Simulation summary

When rhombohedral BTO is calculated with DFT (PBE) (remark: doubtful: it includes the strain energy of another functional's geometry), the relative energy E_rel (reference: P4mm structure) is -2.36 meV atom⁻¹.

We ran HSEsol on cubic PbTiO3 (Pm-3m) (started as Pmmm) (remark: doubtful: it includes the strain energy of another functional's geometry) and found that its relative energy E_rel (reference: P4mm structure) is 22.78 meV atom⁻¹.

We ran DFT-LDA on Ba2ZrTiO6 (P4mm, #99) (starting from the monoclinic Cm structure) (remark: doubtful: it includes the strain energy of another functional's geometry) and found that its relative energy E_rel (reference: P4mm structure) is -0.01 meV atom⁻¹.

We ran DFT (PBE) on NaBiO2 (P6_3/mmc, #194) and found that its relative energy E_rel (reference: P4mm structure) is 96.42 meV atom⁻¹.

We ran SCAN on cubic strontium hafnate (remark: doubtful: it includes the strain energy of another functional's geometry) and found that its relative energy E_rel (reference: P4mm structure) is -0.36 meV atom⁻¹.

When PbZrO3 (PZO) (I4/m, #87) is calculated with DFT-LDA (remark: doubtful: it includes the strain energy of another functional's geometry), the relative energy E_rel (reference: P4mm structure) is 66.49 meV atom⁻¹.

We ran PET-OMAD-S (machine-learned potential) on WTeO6 (Fm-3m, #225) and found that its relative energy E_rel (reference: P4mm structure) is -17.14 meV atom⁻¹.

We ran DFT (PBEsol) on Ba2SnTiO6 (P4mm) (started as Pm) and found that its relative energy E_rel (reference: P4mm structure) is 0.00 meV atom⁻¹.

We ran DFT-LDA on Pb2ZrSnO6 (R3m, #160) (remark: doubtful: it includes the strain energy of another functional's geometry) and found that its relative energy E_rel (reference: P4mm structure) is -21.25 meV atom⁻¹.

We ran AM05 on cubic calcium titanate and found that its relative energy E_rel (reference: P4mm structure) is 7.15 meV atom⁻¹.

We ran SevenNet-l3i5 (machine-learned potential) on CuPt-ordered In2AsSb and found that its relative energy E_rel (reference: P4mm structure) is -163.7 meV atom⁻¹.

When cubic STO (Pm-3m, #221) is calculated with PET-OMAD-S (machine-learned potential), the relative energy E_rel (reference: P4mm structure) is 0.33 meV atom⁻¹.